Simulation summary

Li3Be2As2Cl(103) surface (I4/mmm, No. 139); r2SCAN meta-GGA; surface energy: 0.49 J/m2
Rb3AgO(100) surface (Pm-3m, No. 221); r2SCAN meta-GGA; surface energy: 0.20 J/m2
Ca2MnAl3(211) surface (P4332, No. 212); r2SCAN meta-GGA; surface energy: 1.02 J/m2
FeCoB(001) surface (Fmmm, No. 69); DFT (PBEsol); surface energy: 3.17 J/m2
Bi2Mg9Te6(11-1) surface (C2, No. 5); r²SCAN+rVV10; surface energy: 0.39 J/m2
Mn4ZnGa (P3m1), (10-11) surface; r2SCAN meta-GGA; surface energy: 1.58 J/m2
MnRu2O6(100) surface (P42/mnm, No. 136); r2SCAN meta-GGA; surface energy: 1.58 J/m2
G-phase MnAl12(111) surface; r2SCAN meta-GGA; surface energy: 1.17 J/m2
TiNb4Te2S6(0001) surface (P63/mmc, No. 194), alternative termination; DFT (PBEsol); surface energy: 0.87 J/m2
La2MgSiO6(02-21) surface (R-3, No. 148); r2SCAN meta-GGA; surface energy: 1.46 J/m2
LiAlO2 (lithium aluminium oxide) (I-42d, No. 122), (112)-oriented surface; r2SCAN meta-GGA; surface energy: 1.85 J/m2
Co3C (Pnma), (031) surface; r2SCAN meta-GGA; surface energy: 1.98 J/m2
Li6LaAs3 (R-3m), (0001) surface; r2SCAN meta-GGA; surface energy: 0.58 J/m2
TiNiP(210) surface (Pnma, No. 62), non-spin-polarized; r2SCAN meta-GGA; surface energy: 1.63 J/m2
Cs2Ba3Bi4(021) surface (Pnma, No. 62); r²SCAN+rVV10; surface energy: 0.52 J/m2
ScAgSn(111) surface (F-43m, No. 216); r2SCAN meta-GGA; surface energy: 1.34 J/m2